Computed values

[r2SCAN+rVV10] BaTiO3 crystallized in a perovskite lattice, relaxed to zero stress, R3m symmetry, referred to the pseudocubic cell with a ≤ b ≤ c (remark: this method missed its lab check; the cell is polar, so this may be a frozen ferroelectric's response): soft-mode share of the a-axis lattice permittivity = 0.19, soft-mode share of the b-axis lattice permittivity = 0.19
[LDA] Be-doped rock-salt MgO (4 Be replacing Mg in 16 formula units), one quasi-random cell, (001) film clamped to the lattice of VN, space group P1, pseudocubic axes a ≤ b (remark: the same calculation in r2SCAN+rVV10 missed its lab check; the film keeps a shear from its dopants' order; r2SCAN+rVV10 missed a lab check of how strain shifts anatase's soft mode): soft-mode share of the a-axis lattice permittivity = 0.10
[LDA] 8-formula-unit anatase TiO2 cell containing 1 substitutional Ca_Ti and 2 interstitial H_i, space group P1, fully optimized lattice, most stable atomic arrangement found, axes referred to ideal anatase with a ≤ b (remark: the same calculation in r2SCAN+rVV10 missed its lab check): soft-mode share of the a-axis lattice permittivity = 0.09